Computed values

PET-MAD-S 1.6+D3(BJ) (machine-learned potential) run on hexagonal La3CuSnSe7 [#173], [11-20] axis strained uniaxially by -4.5% (remark: doubtful) finished: E(ε) − E(0) = 9.058 meV per atom, applied uniaxial stress (σ > 0 for tension) = -2.520 GPa
r²SCAN+rVV10 run on orthorhombic La2CuNi2 [#71] finished: theoretical E_gap = 0.0 eV
r²SCAN+SOC run on tetragonal TiRh2NiB [#123] finished: average DOS within approximately ±0.2 eV of the Fermi level = 0.841 states/eV per atom, largest local spin magnetic moment μ_spin = 0.653 μB, largest absolute orbital contribution to an atom's magnetic moment = 0.015 μB
HSE06 run on monoclinic CaSnF6 [#12] finished: theoretical E_gap = 8.1 eV